B3LYP-D4/C-PCM with no outer waters run on [TaF(OH)4(H2O)] in water, octahedral, S = 0 finished: maximum harmonic frequency ω_max = 3837 cm-1
PBE0-D3(BJ) run on gaseous ZrFCl3 finished: dipole moment μ = 0.00 D, orbital energy of the HOMO = -9.69 eV, calculated HOMO-LUMO separation = 7.22 eV, vibrational zero-point energy = 15.1 kJ/mol, standard absolute molar entropy, 298 K = 365 J/(mol K), harmonic IR peak position of the most intense band = 427 cm-1
transition-state theory on rev-vdW-DF2//r2SCAN+rVV10 run on clean W(110) surface, MoO2Cl2 adsorbed on a full inhibitor layer of (dimethylamino)trimethylsilane (bound by SiMe3(NMe2) → SiC5H14N* + ½ H2; 2.0 per nm²), 1.48 nm² supercell (remark: not checked against measurements; with estimated vibrations) finished: Arrhenius activation energy for molecular desorption (400 °C) = 1.34 eV, log10 of the rate constant for non-dissociative desorption in s⁻¹ at 250 °C = 5.1, log10 of the rate constant for non-dissociative desorption in s⁻¹ at 400 °C = 8.0, log10 of the rate constant for non-dissociative desorption in s⁻¹ at 550 °C = 9.8
rev-vdW-DF2 run on dissociation of adsorbed N2H4 into adsorbed NH2NH and H on NH-precovered Rh(211) (9.4 NH per nm²), surface cell area 1.07 nm² (remark: the surface itself rearranges) finished: N-H bond length in the transition state (breaking bond) = 1.81 Å, absolute value of the transition-state imaginary frequency, frozen slab = 201 cm-1, total net Bader charge of the adsorbed species in the TS geometry = -0.09 e, ZPE correction to Ea,fwd = -0.18 eV
HSE06-D3(BJ)//r2SCAN+rVV10 run on amorphous SiO2 with 4.1 OH per nm², carrying the product of Ru(chd)(CO)3 → Ru(chd)(CO)2* + CO, H2 adsorbed, 1.45 nm² supercell (remark: not checked against measurements; one patch of a glass that a learned potential made; the precursor's own reaction is doubtful; the slab has a lower form) finished: molecular adsorption energy (negative if bound) = -0.03 eV
harmonic transition-state theory on r2SCAN+rVV10//rev-vdW-DF2 run on (C2H5)C5H5(a) → (C2H5)C5H4(a) + H(a) on iridium (111), EtCpH: 1-ethylcyclopentadiene (remark: the same calculation in rev-vdW-DF2 missed its lab check on barriers) finished: log10 kf(200 °C) in s⁻¹ = 8.0, log10 kf(300 °C) in s⁻¹ = 8.9, log10 kf(400 °C) in s⁻¹ = 9.6, log10 of the reverse rate constant in s⁻¹ at 300 °C, per site at unit coverages = 3.3, log10 of the reaction probability per incident gas molecule at 300 °C = 0.0
RPA@PBEsol//r2SCAN+rVV10 run on CO adsorbed on bare Ta(110), coverage 0.81 per nm², intact (remark: not checked against measurements) finished: Ead (negative values indicate attraction to the surface) = -2.48 eV
r2SCAN + harmonic transition-state theory run on near-interface C dangling bond (top-layer C_Si, three C–C back bonds) in model 4 of polar-face 4H-SiC/SiO2, 0.9 Å into the 4H-SiC from interface 1, the Si face, (0001), of 4H-SiC against SiO2, total charge 0, reaction: C-H + H2O → C-OH + H2 (remark: one path at one site in one model; only H's modes are counted; no tunnelling; not checked against measurements) finished: kf,H/kf,D at 125 °C = 4.9, kf,H/kf,D at 400 °C = 2.6
scalar-relativistic r2SCAN run on single gas-phase pair of neutral Ti and Pd atoms, lowest-energy state found, separate α and β spatial orbitals finished: twice the total spin projection (2S_z) at 0.7 Å = 2, twice the total spin projection (2S_z) at 0.8 Å = 2, twice the total spin projection (2S_z) at 0.9 Å = 2, twice the total spin projection (2S_z) at 1 Å = 2, twice the total spin projection (2S_z) at 1.1 Å = 2, twice the total spin projection (2S_z) at 1.2 Å = 2
r2SCAN meta-GGA run on interstitial H in amorphous InGaZnO4, charge -1, with H bonded to Zn at 1.71 Å, In at 1.89 Å, and 2.59 Å from the nearest O (remark: a learned potential made the glass; this method's wavenumbers just missed their lab check) finished: highest-frequency H vibrational mode (harmonic) = 1581 cm-1, Bader charge on H = -0.46 e
ωB97M-V without VV10//ωB97X-D3(BJ) run on gaseous EtCpH, name: 1-ethylcyclopentadiene finished: permanent dipole moment = 0.77 D, α_iso (static, electronic) = 12.4 Å³
r2SCAN-D4/SMD//B3LYP-D4 run on water-induced Al–O bond scission in aqueous AlF2(H2O)-OAl(OH)2(H2O) (a molecular model of Al2O3), hydrolysis pathway, in pure water, 3 extra water molecules treated explicitly (remark: this method missed its lab check; includes the metal's uptake of water; the metal may hold too few waters; forms with a further bridge, which can be much lower, were left out) finished: complexation free energy at 25 °C (reactant complex minus separated reactants) = -47.5 kJ/mol, Gibbs energy of activation Δ‡G from separated reactants (aluminum–oxygen bond cleavage, T = 25 °C) = -1.3 kJ/mol, G_rel of the product complex (25 °C, reference: infinitely separated reactants) = -25.9 kJ/mol
B2GP-PLYP-D3(BJ)//ωB97X-D3(BJ) run on reaction Mg(NCO)2(g) → Mg(NCO)(g) + NCO(g) (remark: not checked against measurements) finished: bond dissociation energy at 0 K = 4.82 eV
LAK on r2SCAN geometries run on amorphous indium zinc oxide with an atomic In:Zn ratio of 5:1, O atom (bonded to 4 In; 2.85 Å from the defect) at interstitial H (charge -1; as H on metal; nearest metals In at 1.9 Å, In at 1.9 Å, Zn at 2.8 Å, Zn at 2.9 Å and In at 3.1 Å) (remark: such values missed their lab check; a learned potential made the glass; usually not the lowest form at this charge; includes a lasting rearrangement of the glass) finished: ¹⁷O quadrupole coupling constant (C_Q) = 1.43 MHz
LDA on r2SCAN+rVV10 geometries run on a shorted capacitor of tetragonal (P4mm) PbZr0.5Ti0.5O3 (001) between SrO-ended SrNbO3(001) electrodes, 17 cation planes thick, ending in (Zr,Ti)O2, ordered alloy, cubic perovskite SrNbO3 strained to fit the film, abrupt single-domain model (remark: the same calculation in HSE06 missed its lab check; sensitive to the k-mesh; carriers spilled into the film in r2SCAN+rVV10, so barriers and fields reflect a pinned band edge, not the interface) finished: n-type SBH (polarization away from the interface) = 0.33 eV, n-type SBH (polarization into the interface) = -0.44 eV, EF − EV at the interface that the polarisation points away from = 2.02 eV, hole barrier Φh at the interface with positive bound polarization charge = 2.79 eV
PBE0-D3(BJ) run on gas-phase reaction Al(iPr-amd)I2 → Al(CH3)I2 + CH3CH(CH3)NC(CH3)NCHCH3, iPr-amd: N,N'-diisopropylacetamidinate (remark: not checked against measurements) finished: enthalpy of reaction at 298 K = 298.0 kJ/mol, ΔS_reaction (T = 298 K, P = 1 bar) = 225 J/(mol K)
B2GP-PLYP-D3(BJ)//ωB97X-D3(BJ) run on gas-phase dissociative electron attachment e⁻ + BH2(NMe3) → BH(NMe3) + H⁻ (remark: not checked against measurements; a ground state's spin is unsure) finished: 0 K thermochemical limit for the reaction = 3.64 eV
r2SCAN meta-GGA run on AuAl2 [Fm-3m], interstitial H, most stable site, H next to 1 Au and 2 Al finished: H vibrational energy ħω (lowest of three modes, frozen host lattice) = 50 meV, H LVM energy (middle of 3 modes, fixed host) = 155 meV, highest of the three localised-mode energies of hydrogen (frozen host) = 155 meV
r2SCAN meta-GGA run on PtAl2 [Fm-3m], O trapped at a vacancy of Al, O next to 3 Al, one Pt atom moved from its own site to a site of Al (remark: not checked against measurements; a lower, broken-up form of the interstitial isn't counted) finished: binding energy of interstitial oxygen to the vacancy excluding ZPE (positive for attraction) = 0.92 eV, interstitial O–vacancy binding energy including zero-point energy (positive = attractive) = 0.92 eV
RPBE run on hexagonal close-packed titanium, substitutional Au neighboring a single vacancy (Au_Ti–V_Ti), at the global minimum of its migration energy profile (remark: a rival form or path lies close; the same calculation in PBEsol missed its lab check) finished: defect relaxation volume = -8.0 Å³
optB88-vdW//r2SCAN+rVV10 run on Cu2O(100) slab with 5.6 bridge-bonded OH per nm² (native Cu oxide model), reaction Ru(EtCp)2 → C14H17Ru* + H* (by C-H scission, and then H2O leaves to the gas; Ru(EtCp)2 = bis(ethylcyclopentadienyl)ruthenium) at a full inhibitor layer of acetic acid (bound by AcOH + OH* → C2H3O2* + H2O; 5.6 per nm²), less one molecule per cell,, 1.43 nm² supercell (remark: not checked against measurements) finished: ΔETS (vs. separated reactants) = 1.05 eV, activation barrier relative to the adsorbed state = 1.99 eV, TS energy on the inhibited surface relative to that on the uninhibited surface, each at its best site = 0.56 eV, reaction energy with the products still adsorbed, referenced to the separated reactants = 0.46 eV, energy of the separated products relative to the separated reactants = 1.46 eV
r2SCAN ΔSCF on r2SCAN+rVV10 geometries run on gaseous tris(tert-butyl)gallium (Ga(tBu)3), C atom (bonded to 3 C and Ga; one of 3 alike), isolated molecule (remark: its lab check passed, but lacked some of these elements) finished: C 1s core-electron binding energy (CEBE) relative to vacuum after calibration to a single measured line = 289.50 eV, C 1s BE shift from C with 4 bonded H neighbors in CH4 vapor = -1.34 eV, initial-state contribution to the carbon 1s chemical shift from carbon with 4 bonded hydrogen neighbours in CH4 vapour = 0.56 eV, final-state contribution to the C 1s core-level shift relative to C bonded to 4 H in gas-phase CH4 = -1.90 eV
r2SCAN+rVV10 run on a rearranged form of bare monoclinic HfO2(001), after adsorbing 8.5 HBr per nm², 1.05 nm² cell (remark: a rebuilt layer, which a real surface needn't reach) finished: ΔE_vac vs. the unmodified surface (referenced to the potential deep in the slab) = 0.70 eV
LAK run on TaRhSi [Pnma], r2SCAN structure, axes b < a < c finished: product of bulk resistivity and electron mean free path for current along a, with constant mean free path = 64.1 ×10⁻¹⁶ Ω m², product of bulk resistivity and electron mean free path for current along b, with constant mean free path = 43.7 ×10⁻¹⁶ Ω m², resistivity–mean free path product for transport along c, constant-λ approximation = 59.7 ×10⁻¹⁶ Ω m², ρλ (constant λ, from direction-averaged σ) = 54.3 ×10⁻¹⁶ Ω m²